Calculated properties

[DFT-r2SCAN] Ca2Pd4Ga5 (space group Fmmm): density of states at the Fermi level = 0.42 per eV per atom
[DFT-r2SCAN] KNa2PuO5 (potassium sodium plutonium oxide) (space group Immm): energy above hull (E_hull) = 23 meV per atom, E_coh = 4.52 eV per atom, crystal density = 4.94 g cm⁻³, formation energy with SOC = -2.310 eV per atom
[DFT-r2SCAN] K2LiNbO4 (potassium lithium niobium oxide) (space group C2/m): shortest Nb–O bond length = 1.84 angstrom, shortest Li–O bond length = 1.96 angstrom, shortest K–O bond length = 2.62 angstrom
[r²SCAN shifted to the HSE06 gap] Cu2B2Se3S (space group C2): calculated optical absorption onset relative to E_g = 0.71 eV, direct absorption onset at α = 10 μm⁻¹ = 3.50 eV, 589 nm absorption coefficient due to k-conserving transitions = 0.00 per μm, limiting efficiency of a 0.5-micrometre-thick solar cell based on the direct absorption spectrum = 3.4 %
[r²SCAN+U] SrCoTeO5 (space group C2/c): energy above hull (E_hull) = 2 meV per atom, crystal density = 5.39 g cm⁻³, formation energy with SOC = -1.869 eV per atom
[DFT-r2SCAN] Cr3Se3S (space group Cm): bulk modulus = 72 GPa
[DFT-r2SCAN] intermetallic Mg14CoSn (space group P-6m2): Co-site μ_spin magnitude (incl. SOC) = 1.85 μ_B
[DFT-r2SCAN] Sr2RuRhGe2 (strontium ruthenium rhodium germanide) (space group P-4m2): ΔE_f = -0.65 eV per atom
[DFT-r2SCAN] intermetallic Y6Ni2In (space group Immm): modulus of elasticity in shear = 26.0 GPa, E-modulus = 68.1 GPa, transverse contraction ratio = 0.31, crystal density = 5.49 g cm⁻³, incompressibility K = 59.3 GPa, universal elastic anisotropy (A_U) = 0.06
[r²SCAN+U] PbNiMo2O8 (space group P-3m1): volume = 15.7 Å3/atom
[r²SCAN+U] Sr2NiTaO6 (space group Fm-3m): shortest Ni–O bond length = 1.96 angstrom, shortest Ta–O bond length = 1.97 angstrom, shortest Sr–O bond length = 2.78 angstrom
[DFT-HSE06] LiCa3SbO6 (space group R-3c): calculated smallest direct gap = 5.81 eV, calculated band gap with SOC = 5.48 eV, calculated direct band gap with SOC = 5.81 eV
[r²SCAN+U] CdPuF5 (cadmium plutonium fluoride) (space group C2/c): magnetic moment per atom = 0.71 μB/atom
[DFT-HSE06] Cs2Zn3SiAs4 (space group C222): calculated band gap E_g = 0.79 eV
[r²SCAN+rVV10] Bi3CrSe6 (bismuth chromium selenide) (space group P2_1/m): calculated band gap E_g = 0.53 eV
[r²SCAN shifted to the HSE06 gap] Li4MgReO6 (lithium magnesium rhenium oxide) (space group C2): n (E ∥ b, λ = 589 nm) = 0.20, refractive index at 589 nm for light polarized along a = 0.80, refractive index at 589 nm normal to the ab plane = 2.18
[r²SCAN+U] CeUVO6 (cerium uranium vanadium oxide) (space group P-31c): average electron effective mass = 31.00 m_0
[r²SCAN+rVV10] Sr3Ag4Sb4 (strontium silver antimonide) (space group Immm): L* value = 72, CIELAB a* (+ red, − green) = -3, colour coordinate b* = -3, chroma (C*_ab) = 4
[DFT-r2SCAN] intermetallic Sc5Rh (space group C2/m): plasma energy = 2.18 eV, rms Fermi velocity ⟨v_F²⟩^(1/2) = 2.32 ×10⁵ m/s, product of resistivity and mean free path = 25.6 ×10⁻¹⁶ Ω m², minimum plasma frequency = 1.36 eV, highest plasma frequency ω_p in any direction = 2.87 eV, product of resistivity and electron mean free path along the most favourable axis = 14.9 ×10⁻¹⁶ Ω m²
[r²SCAN+rVV10] La3AsP2 (space group I4/mmm): shortest La–P bond length = 3.01 angstrom, shortest La–As bond length = 3.05 angstrom
[r²SCAN+rVV10 shifted to the HSE06 gap] RbKPaCl6 (rubidium potassium protactinium chloride) (space group P-31c): ordinary refractive index at 589 nm = 1.60, c-axis refractive index at 589 nm = 1.58
[DFT-r2SCAN] Pd8Ga2S (palladium gallium sulfide) (space group C2/m): electric field gradient V_zz at Ga = 2.60 ×10²¹ V/m², η_Q(Ga) = 0.05, magnitude of e²qQ/h at the Ga site = 10.8 MHz, highest-frequency Ga NQR line = 5.38 MHz, electric field gradient V_zz at S = -1.28 ×10²¹ V/m², η_Q(S) = 0.03
[r²SCAN shifted to the HSE06 gap+SOC] RbAuZrTe3 (rubidium gold zirconium telluride) (space group P2_1/m): static refractive index n(0) = 3.23, optical permittivity ε_opt = 10.4, refractive index at a wavelength of 589 nm = 3.53, long-wavelength birefringence = 0.625, birefringence at a wavelength of 589 nm = 0.752, direct absorption onset at α = 1 μm⁻¹ = 0.72 eV
[DFT-r2SCAN] MgNi2PdN (space group P4/mmm): electric field gradient V_zz at Mg = -1.90 ×10²¹ V/m², η_Q(Mg) = 0.00, magnitude of e²qQ/h at the Mg site = 9.14 MHz, highest-frequency Mg NQR line = 2.74 MHz, electric field gradient V_zz at Ni = 4.00 ×10²¹ V/m², η_Q(Ni) = 0.25
[r²SCAN+rVV10] C5H6LiN3O3 (space group P2_1/c): bandgap pressure coefficient α_P = -37.9 meV/GPa, calculated band gap volume deformation potential = 0.83 eV, calculated volume deformation potential of the minimum direct band gap = 0.15 eV, incompressibility K = 22.0 GPa
[r²SCAN+rVV10] Gd2O2IBr (space group P4mm): energy above hull (E_hull) = 5 meV per atom, E_coh = 5.97 eV per atom, crystal density = 6.87 g cm⁻³, formation energy with SOC = -3.095 eV per atom
[r²SCAN+rVV10] Ba3GaSb3 (barium gallium antimonide) (space group Cmce): average electron effective mass = 0.52 m_0
[DFT-r2SCAN] intermetallic Pd5Cu2Au (space group I4/mmm): density of states at the Fermi level with spin-orbit coupling = 0.79 per eV per atom
[DFT-HSE06] RbLiLa2S4 (space group Cmcm): calculated band gap E_g = 2.83 eV
[DFT-r2SCAN] Hf2VGa2 (space group P4/mbm): Hf 5d PDOS at E_F (states/eV/Hf atom) = 0.40, V 3d PDOS at E_F (states/eV/V atom) = 0.46, Ga 4s PDOS at E_F (states/eV/Ga atom) = 0.004, Ga 4p PDOS at E_F (states/eV/Ga atom) = 0.11
[DFT-r2SCAN] SrMg3Si2 (space group C2/m): ρλ figure of merit along the worst transport axis = 123 ×10⁻¹⁶ Ω m²
[DFT-r2SCAN] Mg2Cr3TiS8 (space group R-3m): average QTAIM charge of Mg = 1.67 e, average QTAIM charge of Cr = 1.43 e, average QTAIM charge of Ti = 1.76 e, average QTAIM charge of S = -1.18 e